DFT results

- argon (Pm$\bar{3}$n): r2SCAN+D3(BJ) (remark: doubtful: two programs disagree under rVV10) lowest optical phonon at the zone centre (negative if imaginary) 15.12 cm⁻¹
- WMoIrPt (Pmmm): PET-OMAD-S (machine-learned potential) formation energy -0.28 eV per atom
- AuNb (P4/mmm): HISS lowest optical phonon at the zone centre (negative if imaginary) 138.7 cm⁻¹
- Cu$_{2}$Rh$_{4}$Zr$_{3}$Hf$_{3}$ (I4/mmm): LDA (remark: doubtful: it includes the strain energy of another functional's geometry) formation energy -0.57 eV per atom
- MoTiNb$_{4}$ (P$\bar{3}$m1): PBEsol density of states within about 0.2 eV of the Fermi level 1.308 states/eV per atom, Drude plasma energy (mean over directions) 6.381 eV, Drude plasma energy (in the basal plane) 6.399 eV, Drude plasma energy (along c) 6.345 eV, resistivity times mean free path, ρλ (mean over directions) 5.757 10⁻¹⁶ Ω m², resistivity times mean free path, ρλ (in the basal plane) 5.799 10⁻¹⁶ Ω m²
- SbNbO4 (Cmc21), -0.8% biaxial strain in the (001) plane: HSE06 calculated band gap 3.33 eV; vs measured: unstrained SbNbO4 (Pna21): band gap 3.12 eV (powder)
- BaP$_{4}$ (P2$_{1}$/c): PET-OMAD-S (machine-learned potential) (remark: doubtful: it relaxed to a cell whose proportions differ from the given one's by over 8%) lowest optical phonon at the zone centre (negative if imaginary) -31.86 cm⁻¹
- ZnKRbO$_{2}$ (I4mm): r2SCAN+D3(BJ) static dielectric constant 6.3
- GaAl3Sb3As (Pmm2): BEEF-vdW calculated smallest direct gap 0.461 eV
- TlOsOCl$_{4}$ (C2/m), +3% biaxial strain in the (100) plane, other dimensions held: HSE06 density of states within about 0.2 eV of the Fermi level 0.328 states/eV per atom
- CuBaAs$_{2}$ (Cmcm), -0.5% biaxial strain in the (001) plane: PET-MAD-S 1.6 (machine-learned potential) energy relative to the unstrained cell 0.409 meV/atom, mean in-plane stress, positive in tension -0.580 GPa
- KCsSeS (P3m1): PBEsol bulk modulus 16 GPa
- PtMo$_{2}$Ti$_{2}$ (I4/mmm): r2SCAN (remark: doubtful) resistivity times mean free path, ρλ (along c) 21.07 10⁻¹⁶ Ω m²
- MgLi$_{2}$SiSe$_{4}$ (I$\bar{4}$): PBEsol bulk modulus 36 GPa
- HgNaCsS$_{2}$ (I$\bar{4}$m2): DD-RSH-CAM calculated smallest direct gap 2.424 eV
- GaInY (P3m1): PBEsol density 6.861 g/cm³, mean distance to the nearest neighbour 2.812 Å, lattice constant a 4.600 Å, lattice constant c 3.611 Å, mean distance from the Y site to its 12 nearest neighbours 3.215 Å